DFT results

When Cd substituting for Zn in AgZnGa (I4mm) (1 in 9) is calculated with r2SCAN+SOC, the substitution energy is 0.17 eV.
When sodium substituting for niobium (site 2 of 2) in monoclinic NbTe<sub>2</sub> (C2/m) (site fraction 1/9) is calculated with SOGGA, the average DOS within approximately ±0.4 eV of the Fermi level is 0.500 states/eV per atom.
We ran LDA on a thin film exposing the (100) face of V<sub>5</sub>GaAl<sub>2</sub> (thickness ≈ 9 Å, indexed as {110} in the underlying tetragonal cell, Zn substituted for the outermost Al) and found that its workfunction is 4.64 eV.
We ran LAK on nitrogen substituting for oxygen (site 2 of 2) in a sheet of MoO<sub>2</sub>Cl<sub>2</sub> (25% N-doped) and found that its net spin magnetic moment per cell is 1 μ_B and its largest local spin magnetic moment μ<sub>spin</sub> is 0.434 μ_B.
We ran MACE-MPA-0 (machine-learned potential) on CdHg<sub>3</sub>STe<sub>3</sub> (Amm2) and found that its heat of formation is -0.25 eV atom⁻¹.
When the (110) face of BaSiF<sub>6</sub> (Fm-3m) (6.0-Å-thick slab) is calculated with HSE06, the electron affinity χ is 1.99 eV.
We ran HSE06+D3(BJ) on a neutral Te-on-In antisite (site 4 of 4) in In4Ga4Se7Te (P1) (32-atom cell, from the pure elements) (remark: doubtful: it includes the strain energy of another functional's geometry) and found that its E<sub>form</sub> is 2.46 eV.
We ran HSE06 on silicon substituting for germanium in monoclinic In<sub>2</sub>Ge<sub>2</sub>O<sub>7</sub> (10% Si-doped) and found that its calculated widest gap in the density of states around E<sub>F</sub> is 3.967 eV and its calculated occupied-unoccupied gap is 3.967 eV. In experiments on undoped In2Ge2O7 (C2/m), the band gap is 4.43 eV.
We ran r2SCAN on the (001) surface of Mg3SSe2 (Immm) (11.4 Å film) and found that its surface energy is 0.75 J m-2.
When YIrGe (Pnma) is calculated with TM (remark: doubtful: it includes the strain energy of another functional's geometry), the heat of formation is -0.98 eV atom⁻¹.
When rhenium substituting for molybdenum (site 1 of 3) in WMo<sub>3</sub>S<sub>6</sub>Te<sub>2</sub> (P3m1) (site fraction 1/9) is calculated with HSE06, the calculated occupied-unoccupied gap is 0.000 eV.
We ran r2SCAN on silver substituting for platinum (next to 12 Pt) in Ru<sub>2</sub>Pt<sub>3</sub> (R-3m) (site fraction 1/21) and found that its lattice parameter a is 2.729 Å, its cell length c is 34.05 Å, its mean distance between the dopant and its 12 nearest neighbours is 2.801 Å and its change in average atomic volume is 0.252 %.
When gold substituting for platinum (6-fold site) in La<sub>3</sub>Pt<sub>4</sub>Ga<sub>4</sub> (C2/m) (site fraction 1/12) is calculated with PET-OMat-S (machine-learned potential), the substitution energy is 0.88 eV.
When silicon substituting for germanium (9-fold site) in Sc<sub>3</sub>Ni<sub>4</sub>Ge<sub>4</sub> (Immm) (site fraction 1/12) is calculated with r2SCAN, the lattice parameter a is 3.890 Å, the b-axis length is 6.563 Å, the cell length c is 12.81 Å, the mean distance between the dopant and its 9 nearest neighbours is 2.669 Å and the change in average atomic volume is -0.382 %.
We ran HISS on an atomically thin sheet of CrPO<sub>5</sub> (P4/n) (2-layer stack) and found that its largest local spin magnetic moment μ<sub>spin</sub> is 0.996 μ_B.
We ran r2SCAN on Cs<sub>2</sub>NiPdC<sub>4</sub>N<sub>4</sub>Br<sub>2</sub> (I4/mmm) and found that its volume per atom is 22.6 A^3/atom.
When the (100) surface of FePt2Ni (I-4m2) (3.7 Å film) is calculated with LDA, the workfunction is 5.43 eV.
When manganese substituting for zinc in Zn<sub>2</sub>SiO<sub>4</sub>-II (site fraction 1/12) is calculated with PBEsol+DMFT, the largest screened d-shell local moment in the paramagnetic phase is 4.848 μ_B and the maximum equal-time d-shell moment is 4.863 μ_B.
We ran r2SCAN on In<sub>2</sub>SnMoO<sub>8</sub> (Cmmm) and found that its average electron effective mass is 0.63 m0.
When a B-for-C substitution (B_C) in hexagonal C2 In1 Si1 Ti4 (P-6m2) (on 1 of 8 sublattice sites) is calculated with r2SCAN, the average DOS within approximately ±0.4 eV of the Fermi level is 0.370 states/eV per atom.
When bromine substituting for sulfur (site 1 of 3) in Ti<sub>4</sub>PdS<sub>8</sub> (C2/m) (site fraction 1/16) is calculated with PBEsol, the substitution energy is 0.12 eV.
When tin substituting for gallium in V<sub>6</sub>PtGa (Pm-3) (site fraction 1/4) is calculated with r2SCAN, the substitution energy is 0.87 eV.
We ran PBEsol on the (100) face of Pb<sub>4</sub>SnSSe<sub>4</sub> (I4/m) (9.5-Å-thick slab) and found that its electron affinity χ is 3.79 eV.
We ran vdW-DF3-opt2 on the (10-10) surface of Ni3Cu5In4 (P-3m1) (3.7 Å film) and found that its average DOS within approximately ±0.2 eV of the Fermi level is 0.381 states/eV per atom.
When SrAgBi (F-43m) is calculated with PBEsol, the polycrystalline longitudinal sound velocity is 3.108 km/s, the polycrystalline shear wave velocity is 1.671 km/s and the Debye temperature from elastic constants is 180.0 K.
We ran rMS-RPBEl on NbMo<sub>3</sub>N<sub>4</sub> (P3m1) and found that its average DOS within approximately ±0.4 eV of the Fermi level is 0.353 states/eV per atom.
When a neutral lithium self-interstitial in Li<sub>2</sub>BaMnV<sub>2</sub>O<sub>8</sub> (P-3) (42-atom supercell) is calculated with vdW-DF2, the net spin magnetic moment per cell is 15.98 μ_B and the largest local spin magnetic moment μ<sub>spin</sub> is 4.409 μ_B.
We ran PBEsol on MgHgTe2 (C2/c) and found that its bulk modulus is 19 GPa.
When ZrI3 (P-31m) is calculated with HSE06+D3(BJ), the calculated widest gap in the density of states around E<sub>F</sub> is 0.476 eV and the calculated occupied-unoccupied gap is 0.000 eV.
We ran HSE06 on the (010) face of Hf<sub>5</sub>Zr<sub>2</sub>N<sub>2</sub> (C2/m) (6.6-Å-thick slab) and found that its workfunction is 3.38 eV.
When the (100) face of Pd<sub>2</sub>AgSn<sub>8</sub> (C2/m) (8.2-Å-thick slab) is calculated with PBEsol, the surface energy is 0.68 J m-2.
We ran PBEsol on the (110) face of ScV<sub>4</sub>Ru<sub>5</sub> (P4/mmm) (4.2-Å-thick slab) and found that its surface energy is 2.41 J m-2.